DFT results

1. gas-phase reaction HfF2Cl2 → HfF2Cl + Cl: ωB97M(2)//PBE0-D3(BJ) (remark: not checked against measurements) bond dissociation enthalpy at 298 K 505.9 kJ mol⁻¹
2. gas-phase reaction Hf(NMe2)3(acac) → Hf(NMe2)3 + acac, acac: acetylacetonato: PBE0-D3(BJ) (remark: not checked against measurements) bond dissociation enthalpy at 298 K 512.0 kJ mol⁻¹, reaction entropy at 298 K and 1 bar 225 J/(mol K)
3. gas-phase reaction InMe2Br → InMeBr + Me: ωB97M(2)//PBE0-D3(BJ) (remark: not checked against measurements) bond dissociation enthalpy at 298 K 265.1 kJ mol⁻¹
4. gas-phase reaction GaBr3(PMe3) → GaBr3 + PMe3: ωB97M(2)//PBE0-D3(BJ) (remark: this method missed its lab check) bond dissociation enthalpy at 298 K 145.0 kJ mol⁻¹
5. gas-phase reaction TeMe(NHMe) → TeMe + NHMe: CCSD(T)//PBE0-D3(BJ) (remark: not checked against measurements; spin-orbit coupling is treated only roughly) bond dissociation enthalpy at 298 K 194.8 kJ mol⁻¹
6. gas-phase reaction CrF → Cr + F: ωB97M(2)//PBE0-D3(BJ) bond dissociation enthalpy at 298 K 487.2 kJ mol⁻¹
7. gas-phase reaction CoBr3 → CoBr2 + Br: ωB97M-V//PBE0-D3(BJ) (remark: unsure, as CCSD(T) disagrees) bond dissociation enthalpy at 298 K 95.1 kJ mol⁻¹, reaction free energy at 298 K and 1 bar 61 kJ mol⁻¹, reaction free energy at 500 K and 1 bar 38 kJ mol⁻¹, reaction free energy at 700 K and 1 bar 14 kJ mol⁻¹
8. gas-phase reaction AsHMe2 → AsMe2 + H: PBE0-D3(BJ) bond dissociation enthalpy at 298 K 292.4 kJ mol⁻¹, reaction entropy at 298 K and 1 bar 114 J/(mol K)
9. gas-phase reaction GeMe3(SMe) → GeMe3 + SMe: CCSD(T)//PBE0-D3(BJ) (remark: not checked against measurements) bond dissociation enthalpy at 298 K 330.5 kJ mol⁻¹
10. gas-phase reaction GeH2Cl2 → GeHCl2 + H: ωB97M-V//PBE0-D3(BJ) bond dissociation enthalpy at 298 K 333.9 kJ mol⁻¹, reaction free energy at 298 K and 1 bar 297 kJ mol⁻¹, reaction free energy at 500 K and 1 bar 271 kJ mol⁻¹, reaction free energy at 700 K and 1 bar 244 kJ mol⁻¹
11. gas-phase reaction InCl(OH)2 → InCl(OH) + OH: ωB97M-V//PBE0-D3(BJ) (remark: not checked against measurements) bond dissociation enthalpy at 298 K 344.5 kJ mol⁻¹, reaction free energy at 298 K and 1 bar 298 kJ mol⁻¹, reaction free energy at 500 K and 1 bar 265 kJ mol⁻¹, reaction free energy at 700 K and 1 bar 233 kJ mol⁻¹
12. gas-phase reaction SnBr2 → SnBr + Br: ωB97M-V//PBE0-D3(BJ) (remark: spin-orbit coupling is treated only roughly) bond dissociation enthalpy at 298 K 310.7 kJ mol⁻¹, reaction free energy at 298 K and 1 bar 277 kJ mol⁻¹, reaction free energy at 500 K and 1 bar 253 kJ mol⁻¹, reaction free energy at 700 K and 1 bar 229 kJ mol⁻¹